First-principles data

PbTi4O9 in C2 by r2SCAN => density 4.687 g/cc, avg. NN distance rNN 1.869 Å, lattice parameter a 7.592 Å, lattice parameter b 11.32 Å, cell parameter along the c axis 4.997 Å, cell angle beta (conventional cell) 116.5 deg
Ba2TlNbO6 in R-3 by MACE-MPA-0 (machine-learned potential) => C11 93.56 GPa, C12 186.1 GPa, C13 75.86 GPa, C33 174.7 GPa, C44 8.14 GPa
tetragonal intermetallic PtCu3 in P4/nmm, -1.2% biaxial strain in the (001) plane by r2SCAN (remark: doubtful) => E(ε) − E(0) 1.469 meV/atom
rhombohedral Ge7S6Se in R-3 by HSE06 => calculated minimum direct band gap 0.462 eV
tetragonal intermetallic Mg2Ta2Sc in I4/mmm by N12-SX => electronic DOS in a window of about ±0.2 eV centered on the Fermi energy 0.368 states/eV per atom
Ni3Pb4 in R-3m by MACE-MPA-0 (machine-learned potential) => volume 21 Å^3/atom
triclinic C26H8Br2F14N2O4 in P-1 by LDA => calculated minimum direct band gap 1.788 eV
tetragonal intermetallic Ti2MoPt in P4/mmm by PBEsol => electronic DOS in a window of about ±0.2 eV centered on the Fermi energy 0.694 states/eV per atom, average vF 3.323 10⁵ m/s
tetragonal AgCo2SbTe4 in I-42m by r2SCAN => density 6.402 g/cc, avg. NN distance rNN 2.538 Å, lattice parameter a 5.935 Å, cell parameter along the c axis 12.64 Å, average distance from the Co site to its 4 nearest neighbors 2.434 Å
hexagonal VCoGe (vanadium cobalt germanide) in P63mc by r2SCAN => electronic DOS in a window of about ±0.2 eV centered on the Fermi energy 0.271 states/eV per atom, Voigt–Reuss–Hill shear modulus 81.98 GPa, isotropic Young's modulus in the Voigt–Reuss–Hill (VRH) scheme 212.1 GPa, total energy with respect to the P4/nmm structure -255.7 meV/atom, VRH Poisson's ratio 0.293, aggregate compressional wave velocity VP 5.999 km/s
double perovskite Ba2ZnWO6 by PBE0@PBE => calculated energy gap 5.5 eV
monoclinic ZnBi2O4 (zinc bismuth oxide) in C2/m by HSE06 => E_f -1.1 eV/atom
monoclinic Bi2GaS4I in C2/m, on the lattice of Bi2InS4I by BLYP => hole effective mass (harmonic mean over directions) 0.821 m₀
rhombohedral CsOsF6 (cesium osmium fluoride) in R-3m, +0.5% uniaxial strain along [1-100] by PBEsol (remark: doubtful) => hole effective mass (harmonic mean over directions) 8.967 m₀
hexagonal CsNbCl3 (cesium niobium chloride) in P63/mmc, on the lattice of CsVCl3 by PBEsol (remark: doubtful: the k-mesh, or the interpolation on it, may be too coarse) => electronic DOS in a window of about ±0.2 eV centered on the Fermi energy 0.607 states/eV per atom
brookite TiO2 in Pbca, -0.75% biaxial strain in the (001) plane by Buckingham (force field) => E(ε) − E(0) 1.093 meV/atom, average in-plane stress (tensile positive) -2.221 GPa